Simulation summary

With RPBE//rev-vdW-DF2, we obtain for the reaction Rh(CH2CHCH2)3(g) + 6 chd(g) → Rh(s) + 6 C6H6(g) + 3 CH3CHCH2(g) + 9/2 H2(g) (chd: 1,3-cyclohexadiene) (remark: this method missed its lab check, putting depositions too far uphill) an electronic reaction energy of -3.96 eV, a reaction free energy with each gas at 1 bar (200 °C) of -9.02 eV, a reaction free energy with each gas at 1 bar (300 °C) of -9.87 eV and a reaction free energy with each gas at 1 bar (400 °C) of -10.73 eV.
Calculations on the reaction Mo(N(CH3)2)4(g) + 4 H2(g) → Mo(s) + 2 N2(g) + 8 CH4(g) with r2SCAN+rVV10//rev-vdW-DF2 (remark: this method missed its lab check, putting depositions too far uphill) yield an electronic reaction energy of -6.26 eV, a reaction free energy with each gas at 1 bar (200 °C) of -9.72 eV, a reaction free energy with each gas at 1 bar (300 °C) of -10.45 eV and a reaction free energy with each gas at 1 bar (400 °C) of -11.17 eV.
Calculations on the reaction 6 Al(CH3)3(g) + 1/2 [ScCl3]2(g) → Al3Sc(s) + 3 AlCl(g) + 18 CH3(g) with r2SCAN+rVV10//rev-vdW-DF2 (remark: this method missed its lab check, putting depositions too far uphill) yield an electronic reaction energy of 35.07 eV, a reaction free energy with each gas at 1 bar (200 °C) of 24.27 eV, a reaction free energy with each gas at 1 bar (300 °C) of 22.36 eV and a reaction free energy with each gas at 1 bar (400 °C) of 20.47 eV.
Calculations on the reaction Ti(C6H6)2(g) + 2 SiH3CH3(g) → TiSi2(s) + 7/3 C6H6(g) + 5 H2(g) with RPBE//rev-vdW-DF2 (remark: this method missed its lab check, putting depositions too far uphill) yield an electronic reaction energy of -0.33 eV, a reaction free energy with each gas at 1 bar (200 °C) of -2.93 eV, a reaction free energy with each gas at 1 bar (300 °C) of -3.38 eV and a reaction free energy with each gas at 1 bar (400 °C) of -3.84 eV.
Calculations on the reaction WCl6(g) + 5 SiH3CH3(g) → WSi2(s) + 3 SiCl2(g) + 15/2 H2(g) + 5 CH3(g) with rev-vdW-DF2 (remark: this method missed its lab check, putting depositions too far uphill) yield an electronic reaction energy of 10.40 eV, a reaction free energy with each gas at 1 bar (200 °C) of 3.38 eV, a reaction free energy with each gas at 1 bar (300 °C) of 2.11 eV and a reaction free energy with each gas at 1 bar (400 °C) of 0.84 eV.
With optB88-vdW//rev-vdW-DF2, we obtain for the reaction 3 Ir(EtCp)(cod)(g) + 10 SiH3Cl(g) → Ir3Si5(s) + 3 cyclo[C(CHCH3)CHCHCHCH](g) + 3 CHCCCH(g) + 5 SiCl2(g) + 6 C2H2(g) + 51/2 H2(g) (cod: 1,5-cyclooctadiene) (remark: this method missed its lab check, putting depositions too far uphill) an electronic reaction energy of 32.67 eV, a reaction free energy with each gas at 1 bar (200 °C) of 8.39 eV, a reaction free energy with each gas at 1 bar (300 °C) of 4.16 eV and a reaction free energy with each gas at 1 bar (400 °C) of -0.14 eV.
With RPBE//rev-vdW-DF2, we obtain for the reaction 4 Al(CH3CH(CH2)CH3)3(g) + 1/2 [RhCl3]2(g) → RhAl(s) + 3 Al(CH3CH(CH2)CH3)2Cl(g) + 6 CH3C(CH2)CH3(g) + 3 H2(g) (remark: this method missed its lab check, putting depositions too far uphill) an electronic reaction energy of -4.53 eV, a reaction free energy with each gas at 1 bar (200 °C) of -10.70 eV, a reaction free energy with each gas at 1 bar (300 °C) of -11.81 eV and a reaction free energy with each gas at 1 bar (400 °C) of -12.92 eV.
Calculations on the reaction Ni(EtCp)2(g) + 2 SiH3CH3(g) → NiSi2(s) + 2 cyclo[C(CCH2)CHCHCHCH](g) + 6 H2(g) + 2 CH3(g) with optB88-vdW//rev-vdW-DF2 (remark: this method missed its lab check, putting depositions too far uphill) yield an electronic reaction energy of 8.34 eV, a reaction free energy with each gas at 1 bar (200 °C) of 2.91 eV, a reaction free energy with each gas at 1 bar (300 °C) of 2.00 eV and a reaction free energy with each gas at 1 bar (400 °C) of 1.08 eV.
Calculations on the reaction RuCp2(g) + Al(C2H5)3(g) → RuAl(s) + 2 CpH(g) + 3 C2H4(g) + 1/2 H2(g) with rev-vdW-DF2 (remark: this method missed its lab check, putting depositions too far uphill) yield an electronic reaction energy of 1.43 eV, a reaction free energy with each gas at 1 bar (200 °C) of -1.27 eV, a reaction free energy with each gas at 1 bar (300 °C) of -1.78 eV and a reaction free energy with each gas at 1 bar (400 °C) of -2.27 eV.
With RPBE//rev-vdW-DF2, we obtain for the reaction Ir(acac)3(g) + 9/2 N2H4(g) → Ir(s) + 9 HCN(g) + 6 CO(g) + 15 H2(g) (acac: acetylacetonate) (remark: this method missed its lab check, putting depositions too far uphill) an electronic reaction energy of 15.84 eV, a reaction free energy with each gas at 1 bar (200 °C) of -5.12 eV, a reaction free energy with each gas at 1 bar (300 °C) of -8.59 eV and a reaction free energy with each gas at 1 bar (400 °C) of -12.09 eV.
With r2SCAN+rVV10//rev-vdW-DF2, we obtain for the reaction Ni(dmap)2(g) + 2 SiH3Cl(g) → NiSi(s) + 2 CH3N(CH3)CH2C(CH3)O(g) + SiCl2(g) + 4 H2(g) (dmap: 1-dimethylamino-2-propoxide) (remark: this method missed its lab check, putting depositions too far uphill) an electronic reaction energy of 1.91 eV, a reaction free energy with each gas at 1 bar (200 °C) of -1.54 eV, a reaction free energy with each gas at 1 bar (300 °C) of -2.16 eV and a reaction free energy with each gas at 1 bar (400 °C) of -2.79 eV.
With RPBE//rev-vdW-DF2, we obtain for NbBr$_5$(g) + 13/2 SiH$_3$Cl(g) → NbSi$_2$(s) + 5/4 SiBr$_4$(g) + 13/4 SiH$_2$Cl$_2$(g) + 13/2 H$_2$(g) (remark: this method missed its lab check, putting depositions too far uphill) an electronic reaction energy of -1.65 eV, a reaction free energy with each gas at 1 bar (200 °C) of -3.31 eV, a reaction free energy with each gas at 1 bar (300 °C) of -3.61 eV and a reaction free energy with each gas at 1 bar (400 °C) of -3.92 eV.
Calculations on the reaction TaI$_5$(g) + 13/4 SiH$_2$Cl$_2$(g) → TaSi$_2$(s) + 5/4 SiI$_4$(g) + 13/2 HCl(g) with rev-vdW-DF2 (remark: this method missed its lab check, putting depositions too far uphill) yield an electronic reaction energy of 3.41 eV, a reaction free energy with each gas at 1 bar (200 °C) of 1.37 eV, a reaction free energy with each gas at 1 bar (300 °C) of 0.97 eV and a reaction free energy with each gas at 1 bar (400 °C) of 0.57 eV.
Calculations on the reaction Ir(C2H4)2(acac)(g) → Ir(s) + 17/4 C(s) + CO2(g) + 15/4 CH4(g) (acac: acetylacetonate) with optB88-vdW//rev-vdW-DF2 (remark: this method missed its lab check, putting depositions too far uphill) yield an electronic reaction energy of -4.28 eV, a reaction free energy with each gas at 1 bar (200 °C) of -6.75 eV, a reaction free energy with each gas at 1 bar (300 °C) of -7.21 eV and a reaction free energy with each gas at 1 bar (400 °C) of -7.66 eV.
Calculations on the reaction Ru(C6H6)(chd)(g) + 12 O2(g) → Ru(s) + 12 CO2(g) + 7 H2(g) (chd: 1,3-cyclohexadiene) with rev-vdW-DF2 (remark: this method missed its lab check, putting depositions too far uphill) yield an electronic reaction energy of -48.17 eV, a reaction free energy with each gas at 1 bar (200 °C) of -52.30 eV, a reaction free energy with each gas at 1 bar (300 °C) of -52.98 eV and a reaction free energy with each gas at 1 bar (400 °C) of -53.67 eV.
With optB88-vdW//rev-vdW-DF2, we obtain for the reaction 3 Ir(C2H4)2Cp(g) + 1/2 Si2Cl6(g) + 3 H2(g) → Ir3Si(s) + 3 CpH(g) + 6 C2H4(g) + 3 HCl(g) (remark: this method missed its lab check, putting depositions too far uphill) an electronic reaction energy of 0.56 eV, a reaction free energy with each gas at 1 bar (200 °C) of -3.95 eV, a reaction free energy with each gas at 1 bar (300 °C) of -4.86 eV and a reaction free energy with each gas at 1 bar (400 °C) of -5.74 eV.
With RPBE//rev-vdW-DF2, we obtain for the reaction TiCpCl3(g) + 5/2 [AlCl3]2(g) + 15/2 H2(g) → Al3Ti(s) + AlCp(g) + AlCl3(g) + 15 HCl(g) (remark: this method missed its lab check, putting depositions too far uphill) an electronic reaction energy of 17.42 eV, a reaction free energy with each gas at 1 bar (200 °C) of 12.99 eV, a reaction free energy with each gas at 1 bar (300 °C) of 12.10 eV and a reaction free energy with each gas at 1 bar (400 °C) of 11.23 eV.
With RPBE//rev-vdW-DF2, we obtain for the gas-to-solid reaction forming one RuAl$_6$(s) from Ru(CO)$_4$(g) and 6 Al(CH$_3$)$_3$(g), with 4 CO(g) and 18 CH$_3$(g) as by-products (remark: this method missed its lab check, putting depositions too far uphill) an electronic reaction energy of 29.87 eV, a reaction free energy with each gas at 1 bar (200 °C) of 18.83 eV, a reaction free energy with each gas at 1 bar (300 °C) of 16.88 eV and a reaction free energy with each gas at 1 bar (400 °C) of 14.96 eV.
With optB88-vdW//rev-vdW-DF2, we obtain for the reaction TiBr4(g) + 7/3 [AlI3]2(g) + 7/2 H2(g) → TiAl(s) + 1/6 AlBr3(g) + 7/2 AlBrI2(g) + 7 HI(g) (remark: this method missed its lab check, putting depositions too far uphill) an electronic reaction energy of 9.30 eV, a reaction free energy with each gas at 1 bar (200 °C) of 5.96 eV, a reaction free energy with each gas at 1 bar (300 °C) of 5.33 eV and a reaction free energy with each gas at 1 bar (400 °C) of 4.73 eV.
With optB88-vdW//rev-vdW-DF2, we obtain for the reaction RhH(PF3)4(g) + 2 SiH2I2(g) → RhSi(s) + SiI4(g) + 4 PF3(g) + 5/2 H2(g) (remark: this method missed its lab check, putting depositions too far uphill) an electronic reaction energy of 0.21 eV, a reaction free energy with each gas at 1 bar (200 °C) of -2.95 eV, a reaction free energy with each gas at 1 bar (300 °C) of -3.54 eV and a reaction free energy with each gas at 1 bar (400 °C) of -4.12 eV.
With optB88-vdW//rev-vdW-DF2, we obtain for the reaction [RuCl2(CO)3]2(g) + 5/2 Si2H6(g) → Ru2Si3(s) + 2 SiCl2(g) + 6 CO(g) + 15/2 H2(g) (remark: this method missed its lab check, putting depositions too far uphill) an electronic reaction energy of 2.59 eV, a reaction free energy with each gas at 1 bar (200 °C) of -5.56 eV, a reaction free energy with each gas at 1 bar (300 °C) of -7.09 eV and a reaction free energy with each gas at 1 bar (400 °C) of -8.61 eV.
With rev-vdW-DF2, we obtain for the reaction PtCl2(CO)2(g) + 2 SiH3CH3(g) → PtSi(s) + SiCl2(g) + 2 CO(g) + 3 H2(g) + 2 CH3(g) (remark: this method missed its lab check, putting depositions too far uphill) an electronic reaction energy of 3.86 eV, a reaction free energy with each gas at 1 bar (200 °C) of 0.25 eV, a reaction free energy with each gas at 1 bar (300 °C) of -0.41 eV and a reaction free energy with each gas at 1 bar (400 °C) of -1.06 eV.
With r2SCAN+rVV10//rev-vdW-DF2, we obtain for the reaction 2 Ni(acac)2(g) + SiCl4(g) + 4 H2(g) → Ni2Si(s) + 4 CH3C(O)CHCCH2(g) + 4 HCl(g) + 4 H2O(g) (acac: acetylacetonate) (remark: this method missed its lab check, putting depositions too far uphill) an electronic reaction energy of 9.17 eV, a reaction free energy with each gas at 1 bar (200 °C) of 4.18 eV, a reaction free energy with each gas at 1 bar (300 °C) of 3.17 eV and a reaction free energy with each gas at 1 bar (400 °C) of 2.18 eV.
With rev-vdW-DF2, we obtain for the overall reaction Mo(C$_6$H$_6$)$_2$ (g) + Si$_2$H$_6$ (g) → MoSi$_2$ (s) + 2C$_6$H$_6$ (g) + 3H$_2$ (g) (remark: this method missed its lab check, putting depositions too far uphill) an electronic reaction energy of -3.42 eV, a reaction free energy with each gas at 1 bar (200 °C) of -5.14 eV, a reaction free energy with each gas at 1 bar (300 °C) of -5.47 eV and a reaction free energy with each gas at 1 bar (400 °C) of -5.81 eV.
Calculations on the reaction Co(CO)4(g) + 4 SiH3Cl(g) → CoSi2(s) + 2 SiCl2(g) + 4 CO(g) + 6 H2(g) with rev-vdW-DF2 (remark: this method missed its lab check, putting depositions too far uphill) yield an electronic reaction energy of 3.19 eV, a reaction free energy with each gas at 1 bar (200 °C) of -1.30 eV, a reaction free energy with each gas at 1 bar (300 °C) of -2.14 eV and a reaction free energy with each gas at 1 bar (400 °C) of -2.98 eV.
Calculations on the reaction 4 Al3Ti(s) + TiCpCl3(g) → AlCl3(s) + 5 TiC(s) + 11 Al(s) + 5/2 H2(g) with RPBE//rev-vdW-DF2 (remark: this method missed its lab check, putting depositions too far uphill) yield an electronic reaction energy of -0.42 eV, a reaction free energy with each gas at 1 bar (200 °C) of -1.65 eV, a reaction free energy with each gas at 1 bar (300 °C) of -1.77 eV and a reaction free energy with each gas at 1 bar (400 °C) of -1.90 eV.
With RPBE//rev-vdW-DF2, we obtain for the reaction 4 IrAl(s) + Ir(acac)3(g) → 2 Al2O3(s) + 5 Ir(s) + 39/4 C(s) + 21/4 CH4(g) (acac: acetylacetonate) (remark: this method missed its lab check, putting depositions too far uphill) an electronic reaction energy of -13.85 eV, a reaction free energy with each gas at 1 bar (200 °C) of -15.99 eV, a reaction free energy with each gas at 1 bar (300 °C) of -16.34 eV and a reaction free energy with each gas at 1 bar (400 °C) of -16.68 eV.
Calculations on the reaction 1/3 [CuI]3(g) → Cu(s) + 1/2 I2(g) with rev-vdW-DF2 (remark: this method missed its lab check, putting depositions too far uphill) yield an electronic reaction energy of 0.11 eV, a reaction free energy with each gas at 1 bar (200 °C) of 0.09 eV, a reaction free energy with each gas at 1 bar (300 °C) of 0.09 eV and a reaction free energy with each gas at 1 bar (400 °C) of 0.09 eV.
Calculations on the reaction 9/2 [Cu(Me-amd)]2(g) + 13 Al(CH3)3(g) → Cu9Al4(s) + 9 Al(Me-amd)(CH3)2(g) + 21 CH3(g) (Me-amd: N,N'-dimethylacetamidinate) with r2SCAN+rVV10//rev-vdW-DF2 (remark: this method missed its lab check, putting depositions too far uphill) yield an electronic reaction energy of 11.03 eV, a reaction free energy with each gas at 1 bar (200 °C) of 0.88 eV, a reaction free energy with each gas at 1 bar (300 °C) of -0.90 eV and a reaction free energy with each gas at 1 bar (400 °C) of -2.67 eV.
Calculations on the reaction TiBr4(g) + 1/2 H2(g) + NH3(g) → TiN(s) + 4 HBr(g) with rev-vdW-DF2 (remark: this method missed its lab check, putting depositions too far uphill) yield an electronic reaction energy of 1.91 eV, a reaction free energy with each gas at 1 bar (200 °C) of 0.74 eV, a reaction free energy with each gas at 1 bar (300 °C) of 0.57 eV and a reaction free energy with each gas at 1 bar (400 °C) of 0.39 eV.
With optB88-vdW//rev-vdW-DF2, we obtain for the reaction 60/13 Al3Ta(s) + [Al(N(CH3)2)3]2(g) → 32/13 Al4C3(s) + 6 AlN(s) + 60/13 TaC(s) + 18 H2(g) (remark: this method missed its lab check, putting depositions too far uphill) an electronic reaction energy of -15.32 eV, a reaction free energy with each gas at 1 bar (200 °C) of -28.39 eV, a reaction free energy with each gas at 1 bar (300 °C) of -30.24 eV and a reaction free energy with each gas at 1 bar (400 °C) of -32.14 eV.
With RPBE//rev-vdW-DF2, we obtain for the reaction Rh(Me-amd)(CO)2(g) → Rh(s) + 11/4 C(s) + CO2(g) + N2(g) + 9/4 CH4(g) (Me-amd: N,N'-dimethylacetamidinate) (remark: this method missed its lab check, putting depositions too far uphill) an electronic reaction energy of -2.67 eV, a reaction free energy with each gas at 1 bar (200 °C) of -4.62 eV, a reaction free energy with each gas at 1 bar (300 °C) of -4.98 eV and a reaction free energy with each gas at 1 bar (400 °C) of -5.33 eV.